| Formula | Symmetry | System | Method | Result |
|---|---|---|---|---|
| Ag2GeO3 | P212121 | - | DFT (r2SCAN) | mean vibrational wavenumber of the Ag sublattice 98 cm⁻¹; mean vibrational wavenumber of the Ge sublattice 283 cm⁻¹; mean vibrational wavenumber of the O sublattice 437 cm⁻¹ |
| K2Pt(NO2)3Cl3 | P21/m | - | DFT (r2SCAN) | maximum phonon wavenumber 1597 cm⁻¹; frequency of the highest longitudinal optical (LO) mode at the Γ point 1595 cm⁻¹ |
| CaZn2As2 | P-3m1 | holes | HSE06 + spin-orbit coupling | peak relaxation-time-normalized power factor at 300 K with S at least 100 μV K⁻¹ in absolute value 4.1 ×10¹⁰ W/(m K² s); peak relaxation-time-normalized power factor at 600 K with S at least 100 μV K⁻¹ in absolute value 13 ×10¹⁰ W/(m K² s); peak relaxation-time-normalized power factor at 900 K with S at least 100 μV K⁻¹ in absolute value 32 ×10¹⁰ W/(m K² s) |
| Sr3CrTi2O9 | C2/m | - | r²SCAN+U | mean atomic volume 12 A^3/atom |